Formula	Space group	System	Theory	Remark	Result
TiMn2Sn	Ama2	(100) surface, 4.4 Å film	GGA-PBEsol	doubtful	density of electronic states g(E) within roughly 0.2 eV on either side of the Fermi level 1.090 states/eV per atom; DOS spin polarization near E_F -28.42 %; maximum atom-resolved spin moment 2.679 μ_B
RhCo	-	thin film exposing the (100) face, about 8 Å thick ({0001} on the underlying hexagonal axes)	AM05	-	density of electronic states g(E) within roughly 0.2 eV on either side of the Fermi level 1.502 states/eV per atom; DOS spin polarization near E_F -9.57 %; maximum atom-resolved spin moment 1.857 μ_B
IrAl3	P63/mmc	(11-20) surface, 10.7 Å film	GGA-PBEsol	-	density of electronic states g(E) within roughly 0.2 eV on either side of the Fermi level 0.238 states/eV per atom
VW2Si6(001) surface	No. 71	19.0 Å film	r²SCAN	-	density of electronic states g(E) within roughly 0.2 eV on either side of the Fermi level 0.416 states/eV per atom
HfTiN2(100) surface	No. 129	6.3 Å film	rev-vdW-DF2	-	density of electronic states g(E) within roughly 0.2 eV on either side of the Fermi level 0.549 states/eV per atom
AgCu2Sn(001) surface	No. 63	4.4 Å film	BLYP	-	density of electronic states g(E) within roughly 0.2 eV on either side of the Fermi level 0.507 states/eV per atom
hexagonal close-packed technetium(10-10) surface	-	7.1 Å film	GGA-PBE	-	density of electronic states g(E) within roughly 0.2 eV on either side of the Fermi level 1.111 states/eV per atom
YCd2(11-20) surface	No. 191	12.4 Å film	GGA-PBE	-	density of electronic states g(E) within roughly 0.2 eV on either side of the Fermi level 0.987 states/eV per atom
PtTe	No. 166	two-dimensional (2D) nanosheet, 2 layers	rev-vdW-DF2	-	density of electronic states g(E) within roughly 0.2 eV on either side of the Fermi level 0.470 states/eV per atom
rhombohedral antimony(0001) surface	-	7.4 Å film	GGA-PBE	doubtful	density of electronic states g(E) within roughly 0.2 eV on either side of the Fermi level 0.089 states/eV per atom
AuAg3(0001) surface	No. 194	9.4 Å film	revPBE	doubtful	density of electronic states g(E) within roughly 0.2 eV on either side of the Fermi level 0.195 states/eV per atom
C40 vanadium disilicide(0001) surface	No. 180	6.3 Å film	r²SCAN	-	density of electronic states g(E) within roughly 0.2 eV on either side of the Fermi level 0.343 states/eV per atom; DOS spin polarization near E_F -15.80 %; maximum atom-resolved spin moment 1.322 μ_B
LiHg3(0001) surface	No. 194	7.1 Å film	WC	-	density of electronic states g(E) within roughly 0.2 eV on either side of the Fermi level 0.408 states/eV per atom
Hf3Ge2(100) surface	No. 127	10.6 Å film	LDA	-	density of electronic states g(E) within roughly 0.2 eV on either side of the Fermi level 0.929 states/eV per atom
RuNiSi2	No. 123	-	AM05	-	density of electronic states g(E) within roughly 0.2 eV on either side of the Fermi level 0.343 states/eV per atom; mean Fermi speed 4.731 10⁵ m/s
CuSnO2	P4mm	sheet, 5 layers	PBE+D3(BJ)	doubtful	density of electronic states g(E) within roughly 0.2 eV on either side of the Fermi level 0.437 states/eV per atom